Calculated properties

PBE gives Ti3SbH2 [P42/mmc] a density of 5.88 g/cm³, an energy above competing phases of 4 meV/atom, a cohesive energy of 4.33 eV/atom and a states at Fermi level of 0.71 per eV per atom.
HSE06 predicts that Sc2Hf5O13 (scandium hafnium oxide) [P1] has a calculated least direct gap of 6.18 eV.
PBE predicts that Co2O5P [I41/amd] has a density of 4.34 g/cm³, an energy above competing phases of 38 meV/atom, a cohesive energy of 5.07 eV/atom and a states at Fermi level of 0.35 per eV per atom.
r2SCAN predicts that SmPt6In intermetallic [P4/mmm] (remark: 4f moments left out) has a net moment of 0.00 μB/atom.
r²SCAN+rVV10 gives Os3As4Te2 [P21/c] an energy of formation of -0.28 eV/atom.
r2SCAN gives W3MoO8 [P1] (no spin) a shear modulus of 118 GPa and a Young's modulus of 309 GPa.
r2SCAN gives Mo4Cu3Te8Br3 [R3] a density of 6.58 g/cm³, an energy above competing phases of 69 meV/atom and a cohesive energy of 3.42 eV/atom.
r2SCAN predicts that TiCuSi2 [P4/nmm] has a bulk modulus of 140 GPa.
r2SCAN predicts that Li6Cd3As4 (lithium cadmium arsenide) [R3m] has a shear modulus of 33 GPa and a Young's modulus of 81 GPa.
r2SCAN predicts that SbTeI [C2/m] has a net moment of 0.00 μB/atom.
r2SCAN predicts that KGdPd4 intermetallic [F-43m] has a net moment of 1.19 μB/atom.
r2SCAN predicts that VMoNi4 intermetallic [Pmmm] has an energy of formation of -0.13 eV/atom.
r2SCAN predicts that the (100) surface of Y3InB [Pm-3m] has a surface energy of 1.00 J/m2.
r²SCAN+rVV10 predicts that sodium selenide [Pnma] has an energy of formation of -1.23 eV/atom. Measurements on Na2Se (Fm-3m) find a formation enthalpy of -337.7 kJ/mol (single crystal, 298.15 K, average of two measurements, solution calorimetry).
r2SCAN predicts that LiNbO3-type ScFeO3 has an energy of formation of -2.74 eV/atom.
r2SCAN predicts that Ba2Fe2Al2H13 (barium iron aluminum hydride) [P1] (remark: the magnetic order is undecided) has a size of the spin polarisation at Fermi level of 5 % and a lead of parallel spins over the best other order of 1 meV per magnetic atom.